Compound; Space group; Case; Method; Remark; Result
TiNbMoCo; Imm2; -; GGA-PBEsol; -; "density of states within about 0.2 eV of the Fermi level 1.147 states/eV per atom; mean Fermi velocity 2.839 10⁵ m/s"
NbPtSi; Pnma; (010) facet, 5.7 Å slab; r²SCAN; -; density of states within about 0.2 eV of the Fermi level 0.745 states/eV per atom
Yb3AuIn3Ge2; P-62m; (10-10) surface, 18.9 Å film; HSE; -; density of states within about 0.2 eV of the Fermi level 0.242 states/eV per atom
TaNbMoCr; F-43m; (110) facet, 4.4 Å slab; HSE; -; density of states within about 0.2 eV of the Fermi level 0.910 states/eV per atom
Fe3Co3Ni; R3m; -; r²SCAN; -; "density of states within about 0.2 eV of the Fermi level 0.806 states/eV per atom; spin polarisation near the Fermi level -67.63 %; largest spin moment on one atom 2.889 μB"
Ti5Ru3; P4/mmm; (110) facet, 10.8 Å slab; LDA; -; density of states within about 0.2 eV of the Fermi level 0.748 states/eV per atom
PdAu4Al; Amm2; (010) facet, 4.0 Å slab; LDA; doubtful; density of states within about 0.2 eV of the Fermi level 0.442 states/eV per atom
YIr2P2; P4/nmm; (100) facet, 4.1 Å slab; HSE; -; density of states within about 0.2 eV of the Fermi level 0.502 states/eV per atom
MoRuNi; -; (010)-oriented slab, ca. 8 Å thick, in the ordered crystal's own setting; HISS; -; density of states within about 0.2 eV of the Fermi level 0.587 states/eV per atom
WAg; Cmme; (110) facet, 10.3 Å slab; HSEsol; -; density of states within about 0.2 eV of the Fermi level 0.425 states/eV per atom
V4GaGeC2; P-6m2; -; GGA-PBEsol; -; "density of states within about 0.2 eV of the Fermi level 0.540 states/eV per atom; shear modulus (Hill average) 126.5 GPa; Young's modulus (Hill average) 312.4 GPa; elastic constant C11 339.0 GPa; elastic constant C12 99.45 GPa; elastic constant C13 141.7 GPa"
epsilon-Ti2N; P42/mnm; (110) surface, 13.9 Å film; r²SCAN; -; density of states within about 0.2 eV of the Fermi level 0.663 states/eV per atom
CmPd3; -; (111) film, about 7 Å thick; r²SCAN; not the ground state; "density of states within about 0.2 eV of the Fermi level 0.327 states/eV per atom; spin polarisation near the Fermi level 19.98 %; largest spin moment on one atom 6.598 μB"
Mg2RuIn; P6_3/mmc; (0001) facet, 16.7 Å slab; LDA; -; density of states within about 0.2 eV of the Fermi level 0.589 states/eV per atom
Ti6CuTe2; P-62m; (10-10) surface, 6.1 Å film; HISS; -; density of states within about 0.2 eV of the Fermi level 0.687 states/eV per atom
ordered Hf0.5Ti0.5Te2; P2/m; two-dimensional crystal, 1-layer-thick film; optB86b-vdW; doubtful; density of states within about 0.2 eV of the Fermi level 0.331 states/eV per atom
LaNb2Al4; I4/mmm; (100) facet, 10.5 Å slab; r²SCAN; -; density of states within about 0.2 eV of the Fermi level 0.663 states/eV per atom
Pt8Pd; I4/mmm; (110) facet, 11.7 Å slab; r²SCAN; -; density of states within about 0.2 eV of the Fermi level 1.764 states/eV per atom
PdAuCu3; C2/c; (001) surface, 4.3 Å film; GGA-PBEsol; -; density of states within about 0.2 eV of the Fermi level 0.455 states/eV per atom
Ti2Ta2Nb2C3; C2/m; (001) facet, 14.5 Å slab; GGA-PBEsol; -; density of states within about 0.2 eV of the Fermi level 0.678 states/eV per atom
CaNiCN; P4/nmm; (100) facet, 10.3 Å slab; r2SCAN+rVV10; -; density of states within about 0.2 eV of the Fermi level 0.418 states/eV per atom
HfZrRuRh; F-43m; (110) facet, 4.6 Å slab; GGA-PBEsol; -; density of states within about 0.2 eV of the Fermi level 0.752 states/eV per atom
TiNb4C4; I4/m; (001) facet, 4.4 Å slab; HSE; -; density of states within about 0.2 eV of the Fermi level 0.329 states/eV per atom
titanium monosilicide; Cmmm; (010) facet, 10.3 Å slab; GGA-PBEsol; -; density of states within about 0.2 eV of the Fermi level 0.740 states/eV per atom
YMn2Si; R3m; (11-20) facet, 9.6 Å slab; GGA-PBEsol; doubtful; "density of states within about 0.2 eV of the Fermi level 0.844 states/eV per atom; spin polarisation near the Fermi level 12.46 %; largest spin moment on one atom 2.144 μB"
Ti4AlSb; C2/m; (110) facet, 10.2 Å slab; GGA-PBEsol; -; density of states within about 0.2 eV of the Fermi level 1.320 states/eV per atom
Pu2Pd2In; P4/mbm; (101) surface, 5.2 Å film; GGA-PBEsol; not the ground state; "density of states within about 0.2 eV of the Fermi level 3.526 states/eV per atom; spin polarisation near the Fermi level 87.31 %; largest spin moment on one atom 5.034 μB"
LaZn3Al; I4mm; (100) surface, 8.6 Å film; vdW-DF-cx; -; density of states within about 0.2 eV of the Fermi level 0.572 states/eV per atom
Sc2Rh6B; Fm-3m; (111) facet, 9.1 Å slab; HSEsol; -; density of states within about 0.2 eV of the Fermi level 0.556 states/eV per atom
TaIr2; I4_1/amd; (001) facet, 12.0 Å slab; HSE03; -; density of states within about 0.2 eV of the Fermi level 0.478 states/eV per atom
BaIr; R-3m; (11-20) facet, 6.5 Å slab; GGA-PBEsol; doubtful; density of states within about 0.2 eV of the Fermi level 0.896 states/eV per atom
CoCu2; P2/m; -; HSE; -; "density of states within about 0.2 eV of the Fermi level 0.219 states/eV per atom; spin polarisation near the Fermi level -7.23 %; largest spin moment on one atom 2.216 μB"